{"compound": "Ni5Cr2O8", "space_group": "Immm, no. 71", "method": "r2SCAN+U", "highest magnetic moment on any atom [μ_B]": 2.53, "magnetisation μ_0M [T]": 0.16, "energy gain of the FM state over the most stable alternative spin configuration [meV per magnetic atom]": -70}
{"compound": "LiCr2O4", "space_group": "C2/m", "method": "r2SCAN", "remark": "the magnetic order is undecided", "highest magnetic moment on any atom [μ_B]": 2.20, "magnetisation μ_0M [T]": 0.84, "magnitude of the spin polarisation P at the Fermi energy [%]": 100, "energy gain of the FM state over the most stable alternative spin configuration [meV per magnetic atom]": 3.4}
{"compound": "VO(OH)", "space_group": "Pc, no. 7", "method": "r2SCAN+U+rVV10", "highest magnetic moment on any atom [μ_B]": 1.49, "magnetisation μ_0M [T]": 0.00, "energy gain of the FM state over the most stable alternative spin configuration [meV per magnetic atom]": -12}
{"compound": "CeNiPd4As3", "space_group": "Cmcm, no. 63", "method": "r2SCAN", "highest magnetic moment on any atom [μ_B]": 1.15, "magnetisation μ_0M [T]": 0.00, "magnitude of the spin polarisation P at the Fermi energy [%]": 0.0, "energy gain of the FM state over the most stable alternative spin configuration [meV per magnetic atom]": 0.0}
{"compound": "EuTiO3Cl", "space_group": "C2/m, no. 12", "method": "r2SCAN", "remark": "the magnetic order is undecided", "highest magnetic moment on any atom [μ_B]": 5.92, "magnetisation μ_0M [T]": 0.76, "energy gain of the FM state over the most stable alternative spin configuration [meV per magnetic atom]": 0.0}
{"compound": "C15 ZrCo2", "method": "PBE", "highest magnetic moment on any atom [μ_B]": 0.18, "magnetisation μ_0M [T]": 0.08, "magnitude of the spin polarisation P at the Fermi energy [%]": 7, "energy gain of the FM state over the most stable alternative spin configuration [meV per magnetic atom]": 0.0}
{"compound": "Gd2FeSc2Cl4", "space_group": "Cc, no. 9", "method": "r2SCAN", "remark": "the magnetic order is undecided", "highest magnetic moment on any atom [μ_B]": 7.22, "magnetisation μ_0M [T]": 0.00}
{"compound": "RbPdCrF6", "space_group": "Amm2, no. 38", "method": "r2SCAN+U", "highest magnetic moment on any atom [μ_B]": 2.42, "magnetisation μ_0M [T]": 0.00, "energy gain of the FM state over the most stable alternative spin configuration [meV per magnetic atom]": -83}
{"compound": "Na2Ni3RuO8", "space_group": "C2/m", "method": "r2SCAN+U", "remark": "the magnetic order is undecided", "highest magnetic moment on any atom [μ_B]": 1.50, "magnetisation μ_0M [T]": 0.00}
{"compound": "Hf2NbCo4RhB2", "space_group": "P4/mbm, no. 127", "method": "r2SCAN", "highest magnetic moment on any atom [μ_B]": 1.12, "magnetisation μ_0M [T]": 0.35, "magnitude of the spin polarisation P at the Fermi energy [%]": 77, "energy gain of the FM state over the most stable alternative spin configuration [meV per magnetic atom]": 4.3}
{"compound": "ReMnB", "space_group": "Fmmm, no. 69", "method": "r2SCAN", "highest magnetic moment on any atom [μ_B]": 3.00, "magnetisation μ_0M [T]": 0.00, "magnitude of the spin polarisation P at the Fermi energy [%]": 0.0, "energy gain of the FM state over the most stable alternative spin configuration [meV per magnetic atom]": -136}
{"compound": "CrTiO3", "space_group": "Pnma, no. 62", "method": "r2SCAN+U", "highest magnetic moment on any atom [μ_B]": 2.40, "magnetisation μ_0M [T]": 0.00, "energy gain of the FM state over the most stable alternative spin configuration [meV per magnetic atom]": -6}